compound	space group	system	method	remark	result
orthorhombic PF$_{3}$ (phosphorus trifluoride)	#40	at 2 GPa	LDA	without LO-TO splitting	highest optical phonon frequency at Γ 831 cm-1
cubic Rh$_{4}$Sn$_{3}$Pb$_{5}$	#215	+1.2% [110] uniaxial strain	r²SCAN	-	lowest zone-center optical phonon frequency (negative if imaginary) 44.98 cm-1
Pd7Cd	Fm-3m	-2.4% uniaxial strain along [110]	MACE-MPA-0 (machine-learned potential)	without LO-TO splitting	highest optical phonon frequency at Γ 211 cm-1
rhombohedral TeS$_{2}$ (tellurium disulfide)	#166	(0001) in-plane biaxial strain of -3%	r2SCAN+D3(BJ)	-	calculated energy band gap 0.73 eV
orthorhombic WTaRuNi	#47	-	PBEsol	-	bulk modulus K 277 GPa
rhombohedral YNi$_{2}$Zn	#166	-	r²SCAN	-	ΔH$_{f}$ -0.37 eV atom⁻¹
cubic Cs$_{2}$RbAlF$_{6}$	#225	-	r²SCAN	-	volume per atom 18.4 Å³/atom
rhombohedral ordered In$_{0.2}$Al$_{0.8}$P$_{0.2}$As$_{0.8}$	#160	(0001) in-plane biaxial strain of +2%	r²SCAN	-	strain energy per atom 9.242 meV atom⁻¹; half-trace of the in-plane stress tensor (compression negative) 3.081 GPa
rhombohedral Ba$_{2}$AuAs	#166	-	LDA	doubtful	directional harmonic mean hole mass ⟨1/m$_{h}$*⟩⁻¹ 0.774 m_e
zinc-blende boron phosphide	#216	-2% [110] uniaxial strain	PET-MAD-S 1.6 (machine-learned potential)	-	strain energy per atom 5.527 meV atom⁻¹; axial stress under uniaxial loading (tensile positive) -7.760 GPa
tetragonal Ca$_{2}$Li$_{2}$SeTeF$_{2}$	#99	-	PBEsol	-	bulk modulus K 50 GPa
CaCd2Zn2Te5	R3m	-	HSE06	-	crystal density 5.002 g/cm3; average nearest-neighbour interatomic distance 2.756 Å; unit-cell edge length a 4.552 Å; lattice constant c 57.36 Å; avg. NN distance at the Ca site (4 neighbors) 3.008 Å
LaPdSn	P63/mmc	-	TASK	-	electronic density of states near the Fermi level (within about 0.2 eV) 0.527 states/eV per atom
cubic ZnAu$_{3}$	#221	-	HSE06	-	lowest zone-center optical phonon frequency (negative if imaginary) 67.60 cm-1
trigonal Ni$_{2}$Ga$_{2}$Al	#164	-	SOGGA	-	volume per atom 13.3 Å³/atom
orthorhombic K$_{3}$AlP$_{2}$	#72	-	r2SCAN+SOC	-	ΔH$_{f}$ -0.64 eV atom⁻¹
hexagonal Li$_{3}$Lu$_{3}$ZnAg$_{2}$	#174	-	WC	-	calculated energy band gap 0.00 eV
tetragonal Au$_{2}$PdSn	#119	-	MACE-MPA-0 (machine-learned potential)	-	volume per atom 18.4 Å³/atom
triclinic ordered CaAs$_{0.25}$P$_{2.75}$	#1	(100) in-plane biaxial strain of +2%	MACE-MPA-0 (machine-learned potential)	-	strain energy per atom 3.313 meV atom⁻¹; half-trace of the in-plane stress tensor (compression negative) 1.170 GPa
hexagonal NbCuZn	#187	-	r²SCAN	-	crystal density 8.531 g/cm3; average nearest-neighbour interatomic distance 2.556 Å; unit-cell edge length a 4.246 Å; lattice constant c 2.765 Å; avg. NN distance at the Cu site (11 neighbors) 2.707 Å
tetragonal AgCuZnSnSe$_{4}$	#82	-	HSE12	-	volume per atom 24.9 Å³/atom
monoclinic Ba$_{4}$PtP	#10	biaxially strained by +1% in the (010) plane, cell otherwise fixed	HSE06	-	lowest zone-center optical phonon frequency (negative if imaginary) 46.52 cm-1
orthorhombic ordered Al$_{0.5}$Ga$_{0.5}$N	#31	-	r²SCAN	-	Voigt–Reuss–Hill shear modulus 122.2 GPa; VRH Young's modulus 305.7 GPa; ν$_{H}$ 0.251; H$_{V}$ (empirical estimate) 18.45 GPa; isotropic aggregate V$_{P}$ 8.794 km s⁻¹
Ca3SnSe4	P4/mmm	at 0.5 GPa	HSE06	-	volume change -0.951 %
tetragonal Ag$_{2}$HgGeSe$_{4}$	#82	-	HISS	-	calculated lowest direct band-gap energy E$_{dir}$ 1.294 eV; directional harmonic mean hole mass ⟨1/m$_{h}$*⟩⁻¹ 0.415 m_e
tetragonal Ti$_{3}$MoSi$_{2}$	#123	-	r²SCAN	-	volume per atom 15.0 Å³/atom
trigonal SrMg$_{2}$PAs	#156	-	TASK	-	directional harmonic mean hole mass ⟨1/m$_{h}$*⟩⁻¹ 0.422 m_e
rhombohedral Rb$_{3}$RhF$_{6}$	#148	-	PET-MAD-S 1.6 (machine-learned potential)	-	volume per atom 18.6 Å³/atom
monoclinic Ge$_{3}$HfO$_{8}$	#10	-	PET-OMAD-S (machine-learned potential)	without LO-TO splitting	highest optical phonon frequency at Γ 810 cm-1
monoclinic InGa$_{2}$BAs$_{4}$	#6	-	PBEsol	-	volume per atom 21.5 Å³/atom
tetragonal La$_{3}$YO$_{4}$Br$_{2}$I$_{2}$	#107	-	rVV10	-	directional harmonic mean hole mass ⟨1/m$_{h}$*⟩⁻¹ 1.004 m_e; Voigt–Reuss–Hill shear modulus 24.57 GPa; VRH Young's modulus 60.70 GPa; maximum zone-centre vibrational frequency of the computational cell 532.3 cm-1; mixing energy relative to Y$_{2}$O$_{2}$BrI and La$_{2}$O$_{2}$BrI in the P4mm structure 4.575 meV atom⁻¹; ν$_{H}$ 0.235
Fr2MnI5Cl	I4mm	-	r²SCAN	-	ΔH$_{f}$ -1.30 eV atom⁻¹